Simulation summary

When a pair made of a Lu substitutional on Hf and F in an interstitial position in monoclinic hafnium dioxide is calculated with HSE (remark: the host may rearrange around Lu_Hf–F_i(-1); Lu_Hf–F_i can rearrange into a lower defect), the (-/2-) double acceptor level above the valence band is 1.62 eV and the (-/2-) double acceptor level below the conduction band is 4.06 eV.

We ran HSE on Cl on O's site in Bi2O3 (P-421c) (site 8e at 0.18 0.21 0.55) and found that its (+/0) donor level above the valence band is 2.68 eV and its donor ionization energy (+/0) is 0.00 eV.

We ran DD-RSH-CAM on a Li substitutional on Zn in tetragonal ordered Mg0.5Zn0.5S (P-4m2) (remark: further charges may be stable) and found that its (+/-) transition level above the valence band is 0.94 eV and its (+/-) transition level below the conduction band is 3.78 eV.

We ran r²SCAN with HSE06 band edges on F vacancy in Hg2(AsO4)F (C2/c) and found that its (+/0) donor level above the valence band is 2.18 eV and its donor ionization energy (+/0) is 0.03 eV.

When a Pb interstitial in 4BS (tetrabasic lead sulphate) is calculated with r²SCAN with HSE06 band edges (remark: further charges may be stable), the (2+/0) transition level above the valence band is 2.41 eV and the (2+/0) transition level below the conduction band is 1.04 eV.

We ran HSE on a pair made of an O substitutional on As and an As-site vacancy in zinc-blende aluminium arsenide (remark: the host may rearrange around O_As–v_As(+2); the host may rearrange around O_As–v_As(+1); O_As–v_As can rearrange into a lower defect) and found that its (2+/+) double donor level above the valence band is 0.75 eV and its (2+/+) double donor level below the conduction band is 1.34 eV.

When a Cu-site vacancy in tetragonal CuInSiS4 (I-4) is calculated with DD-RSH-CAM (remark: further charges may be stable), the acceptor ionization energy (0/-) is 1.53 eV and the (0/-) acceptor level below the conduction band is 1.86 eV.

When a F substitutional on S in monoclinic bismuth disulfide (BiS2) (C2/m) (4i site at (0.16, 0, 0.84)) is calculated with r²SCAN+rVV10 with HSE06 band edges, the (+/-) transition level above the valence band is 1.46 eV and the (+/-) transition level below the conduction band is 0.23 eV.

We ran r²SCAN with HSE06 band edges on a N substitutional on O in monoclinic Y2O2(O2) (C2/m) (4i site at (0.41, 0, 0.56)) and found that its (+/0) donor level above the valence band is 2.13 eV, its donor ionization energy (+/0) is 3.62 eV, its acceptor ionization energy (0/-) is 2.67 eV and its (0/-) acceptor level below the conduction band is 3.07 eV.

When interstitial H in Ba2ZnSb2 (Ibam) is calculated with r²SCAN+rVV10 with HSE06 band edges, the (+/-) transition level above the valence band is 0.29 eV and the (+/-) transition level below the conduction band is 0.51 eV.

When Te vacancy in Te2SO7 (Pmn21) is calculated with r²SCAN+rVV10 with HSE06 band edges (remark: further charges may be stable; The perfect crystal gains by a distortion that a defect or a carrier set off in another calculation, so it is probably unstable at 0 K, and these numbers are for the undistorted form), the (3-/4-) transition level above the valence band is 1.77 eV and the (3-/4-) transition level below the conduction band is 2.68 eV.

When a Ni substitutional on Sn in trigonal BiSnSbO6 (P312) is calculated with r²SCAN with HSE06 band edges (remark: further charges may be stable), the acceptor ionization energy (0/-) is 1.22 eV, the (0/-) acceptor level below the conduction band is 2.23 eV, the (-/2-) double acceptor level above the valence band is 1.38 eV and the (-/2-) double acceptor level below the conduction band is 2.07 eV.

We ran r²SCAN with HSE06 band edges on a Si antisite on the Cu site in orthorhombic Cu2SiSeS2 (Imm2) (remark: further charges may be stable) and found that its (3+/+) transition level above the valence band is 0.12 eV, its (3+/+) transition level below the conduction band is 1.14 eV, its (+/0) donor level above the valence band is 1.04 eV, its donor ionization energy (+/0) is 0.23 eV, its acceptor ionization energy (0/-) is 1.08 eV and its (0/-) acceptor level below the conduction band is 0.19 eV.

When a C substitutional on Sb in half-Heusler HfCoSb is calculated with r²SCAN with HSE06 band edges, the (+/0) donor level above the valence band is 0.18 eV, the donor ionization energy (+/0) is 1.30 eV, the acceptor ionization energy (0/-) is 0.40 eV and the (0/-) acceptor level below the conduction band is 1.08 eV.

When an Y-site vacancy in orthorhombic YAgSnS3 (Pnma) is calculated with r²SCAN with HSE06 band edges (remark: further charges may be stable), the (+/-) transition level above the valence band is 0.28 eV, the (+/-) transition level below the conduction band is 1.53 eV, the (-/3-) transition level above the valence band is 0.42 eV and the (-/3-) transition level below the conduction band is 1.39 eV.

We ran HSE on Ba vacancy in Ba2SrTeO6 (R-3) (remark: further charges may be stable) and found that its acceptor ionization energy (0/-) is 0.77 eV, its (0/-) acceptor level below the conduction band is 4.51 eV, its (-/2-) double acceptor level above the valence band is 0.93 eV and its (-/2-) double acceptor level below the conduction band is 4.35 eV.

When a Se-site vacancy in orthorhombic Rb2Pd3Se4 (Fddd) is calculated with HSE (remark: further charges may be stable), the (+/0) donor level above the valence band is 0.12 eV and the donor ionization energy (+/0) is 1.50 eV.

When H in an interstitial position in CaTi2O4-type magnesium aluminum oxide is calculated with r²SCAN with HSE06 band edges (remark: further charges may be stable), the (+/-) transition level above the valence band is 5.31 eV and the (+/-) transition level below the conduction band is 1.80 eV.

We ran HSE on a C substitutional on O in orthorhombic yttrium oxytungstate (Y2WO6) (P212121) (Wyckoff position 4a (0.18, 0.64, 0.82)) (remark: further charges may be stable) and found that its (0/2-) transition level above the valence band is 3.41 eV and its (0/2-) transition level below the conduction band is 1.58 eV.

We ran r²SCAN with HSE06 band edges on a La substitutional on Sr in rhombohedral Sr3InRhO6 (R-3c) (remark: further charges may be stable) and found that its (+/0) donor level above the valence band is 2.43 eV and its donor ionization energy (+/0) is 0.89 eV.

We ran r²SCAN+rVV10 with HSE06 band edges on a Br substitutional on S in monoclinic Rb6InP3S14 (C2/c) (8f site, fractional coordinates 0.07, 0.05, 0.35) and found that its (+/0) donor level above the valence band is 1.53 eV, its donor ionization energy (+/0) is 1.53 eV, its acceptor ionization energy (0/-) is 1.80 eV and its (0/-) acceptor level below the conduction band is 1.26 eV.

When Se vacancy in defect chalcopyrite ZnGa2Se4 (I-4) is calculated with HSE, the (2+/0) transition level above the valence band is 0.97 eV, the (2+/0) transition level below the conduction band is 1.55 eV, the (0/2-) transition level above the valence band is 2.18 eV and the (0/2-) transition level below the conduction band is 0.33 eV.

When a Se antisite on the Cd site in orthorhombic CdBeSe2 (Pna21) is calculated with HSE (remark: further charges may be stable), the (2+/+) double donor level above the valence band is 0.08 eV, the (2+/+) double donor level below the conduction band is 2.73 eV, the (+/0) donor level above the valence band is 0.56 eV, the donor ionization energy (+/0) is 2.25 eV, the (0/2-) transition level above the valence band is 1.81 eV and the (0/2-) transition level below the conduction band is 1.00 eV.

When a Ni substitutional on Zn in orthorhombic Cd2ZnS3 (Imm2) is calculated with HSE, the acceptor ionization energy (0/-) is 2.31 eV and the (0/-) acceptor level below the conduction band is 0.05 eV.